Formula	Symmetry	Case	Theory	Result
Hf2VTiO8	P-4m2	-	GGA-PBE	largest local magnetic moment (spin contribution) 1.058 Bohr magnetons
Au1 Cu1 Sn2	No. 44	biaxially strained by -1% in the (010) plane	SevenNet-0 (machine-learned potential)	volume 21 Å³ per atom